First-principles data

CaIn<sub>2</sub>N<sub>2</sub> (R-3m) was studied in r2SCAN meta-GGA, where its modulus of elasticity in shear equals 67 GPa and its elastic modulus equals 167 GPa.
AuAlSiO<sub>4</sub> (R3c) was studied in r2SCAN meta-GGA, where its calculated min. direct gap equals 1.95 eV.